First-principles data

An O atom (bonded to 4 In; 2.71 Å from the defect) at interstitial H (charge -1; as H on metal; nearest metals Zn at 1.7 Å, Zn at 1.8 Å, In at 2.6 Å, In at 2.9 Å and Ga at 3.0 Å) in In-Ga-Zn oxide (amorphous, 5:1:6 metal atomic ratio) was studied in r2SCAN (remark: not checked against measurements; a learned potential made the glass; usually not the lowest form at this charge; without the cell's charged background, about 0.2 eV higher per unit of positive charge; with the core hole its sign may differ), where its initial-state ΔBE(O 1s) vs. the O mean in the defect-free film equals -0.28 eV and its initial-state O 1s core-level binding energy shift relative to the same atom in the defect-free structure equals -0.10 eV.
An O atom (bonded to 2 Ga; 3.35 Å from the defect) at an O vacancy holding one H (charge +1; as H on metal; the missing O was bonded to 3 Ga and 1 Zn; nearest metals Ga at 2.1 Å, Zn at 2.2 Å, Ga at 2.4 Å, Ga at 2.5 Å and Ga at 3.1 Å) in reduced-density amorphous InGaZnO$_{4}$ (ρ = 5.53 g cm⁻³) was studied in r2SCAN (remark: not checked against measurements; a learned potential made the glass; the structure isn't a minimum in HSE06; without the cell's charged background, about 0.2 eV higher per unit of positive charge; with the core hole its sign may differ), where its initial-state ΔBE(O 1s) vs. the O mean in the defect-free film equals -0.58 eV and its initial-state O 1s core-level binding energy shift relative to the same atom in the defect-free structure equals 0.15 eV.
Within r2SCAN, an O atom (bonded to 2 In and 1 Ga; to 2 In and 2 Ga without the defect; 2.91 Å from the defect) at interstitial H (charge -1; as a hydroxyl; nearest metals In at 2.6 Å, Ga at 2.7 Å, In at 2.8 Å, In at 2.9 Å and In at 2.9 Å) in In-Ga-Zn oxide (amorphous, 2:2:1 metal atomic ratio) (remark: not checked against measurements; a learned potential made the glass; the structure isn't a minimum in HSE06; metals trap two of the electrons, and in HSE06 such forms are almost never as stable as charge +1; includes a lasting rearrangement of the glass; without the cell's charged background, about 0.2 eV higher per unit of positive charge; with the core hole its sign may differ) is found to have an initial-state ΔBE(O 1s) vs. the O mean in the defect-free film of -0.26 eV and an initial-state O 1s core-level binding energy shift relative to the same atom in the defect-free structure of -0.41 eV.
An O atom (bonded to 3 In; 3.01 Å from the defect) at interstitial H (charge +1; as a hydroxyl; nearest metals In at 2.5 Å, In at 2.6 Å, In at 2.8 Å, In at 2.9 Å and In at 2.9 Å) in amorphous In-Ga-O with In:Ga = 3:1 was studied in r2SCAN (remark: not checked against measurements; a learned potential made the glass; without the cell's charged background, about 0.2 eV higher per unit of positive charge; with the core hole its sign may differ), where its initial-state ΔBE(O 1s) vs. the O mean in the defect-free film equals -0.22 eV and its initial-state O 1s core-level binding energy shift relative to the same atom in the defect-free structure equals 0.31 eV.